Calculated properties

At the r²SCAN level, ordered Ba0.75Sr0.25In in P4/mmm shows a second-order elastic constant C11 of 39.6 GPa, a second-order elastic constant C12 of 15.2 GPa, a second-order elastic constant C13 of 16.6 GPa, a second-order elastic constant C33 of 40.8 GPa, a second-order elastic constant C44 of 22.5 GPa and a second-order elastic constant C66 of 23.7 GPa.
According to r²SCAN, LaRhPtAs2 in P4/nmm has a minimum platinum–arsenic bond distance d_min of 2.50 Å, a minimum rhodium–arsenic bond distance d_min of 2.54 Å and a minimum lanthanum–rhodium bond distance d_min of 3.31 Å.